Computed values

Calculations on Rb<sub>3</sub>KSeSO<sub>6</sub> (P3m1, no. 156) with HSE06 (remark: doubtful: it includes the strain energy of another functional's geometry) yield an alloy formation enthalpy from the P3m1 parent compounds K<sub>4</sub>SeSO<sub>6</sub> and Rb<sub>4</sub>SeSO<sub>6</sub> of -11.73 meV atom⁻¹.